formula & space group & method & hole mass in the lightest direction [mₑ] & hole mass in the heaviest direction [mₑ] & holes' distance to the next band at their edge [eV] & electrons' least distance to the next band, among the states near their edge [eV] & holes' least distance to the next band, among the states near their edge [eV] & mean mass of the heavier carrier in r2SCAN [mₑ] \\
\hline
BaCuScTe$_3$ & #63 & a calculation of effective masses (r²SCAN on HSE06+D3's structure, without spin-orbit coupling) & 0.18 & 0.69 & 0.13 & 0.26 & 0.07 & 0.59 \\